First-principles data

## TiAu2Sn (P4/mmm), neutral antisite Ti on the Sn sublattice, calculated in a cell of 32 atoms
r²SCAN results
average displacement of first-nearest-neighbor atoms away from the defect site: -0.090 Å
maximum host-atom displacement Δr_max: 0.133 Å

## SrCu2SnSb2 (P-3m1), neutral Cu vacancy defect, calculated in a cell of 24 atoms
r²SCAN results
average displacement of first-nearest-neighbor atoms away from the defect site: -0.082 Å
maximum host-atom displacement Δr_max: 0.316 Å

## ordered HfS1.75Se0.25, neutral Hf vacancy defect (site 2 of 4) in a sheet, calculated in a cell of 36 atoms
PBEsol results
remark: doubtful: the cell, or its vacuum, may be too small for this result
average displacement of first-nearest-neighbor atoms away from the defect site: 0.148 Å
maximum host-atom displacement Δr_max: 0.932 Å

## Mg4Zn4S5Se3 (P3m1), neutral Se vacancy (site 3 of 3), 48-atom cell
r²SCAN results
average displacement of first-nearest-neighbor atoms away from the defect site: -0.323 Å
maximum host-atom displacement Δr_max: 0.324 Å